Computed values

r2SCAN+D3(BJ) predicts that Au2ZnSiO4 (space group I-4) (on the lattice of Ag2ZnSiO4) has a density of states within about 0.2 eV of the Fermi level of 0.422 states/eV per atom.

r2SCAN gives CdHg2ZnTe4 (space group Pmm2) an electron effective mass of 0.03 m_e.

PET-OMAD-S (machine-learned potential) predicts that In2 Lu6 O1 (space group No. 225) has a volume of 22.4 Å³/atom.

r2SCAN gives Ta3Pd (space group Pm-3n) a bulk modulus of 220 GPa.

LDA gives La2Ag3NiAl2 (space group P3m1) (remark: doubtful: it includes the strain energy of another functional's geometry) a formation energy of -0.30 eV/atom.

HSEsol+SOC gives N2 Nb1 Ta3 (space group No. 156) a calculated band gap of 0.00 eV.

DD-RSH-CAM predicts that aluminum niobate (space group No. 13) has a calculated band gap of 5.93 eV.

PBEsol predicts that LiNbRhIn (space group F-43m) (remark: doubtful) has a mean electronic relative permittivity of 26.85 and a long-wavelength refractive index (mean over directions) of 5.182.